DFT results

rVV10 gives rhombohedral titanium disulfide (R3m) a calculated band gap of 0.00 eV. In the lab, TiS2 (1T, P-3m1) shows a band gap of 0.17 eV.